## boundary diffusion of O along the Σ13 (510)[001] symmetric tilt GB in body-centered cubic Mo
RPBE results
remark: the same calculation in r2SCAN missed its lab check; the path in the bulk is nearly flat, and its top is unsure
activation energy difference relative to bulk diffusion, along the easiest direction: 0.48 eV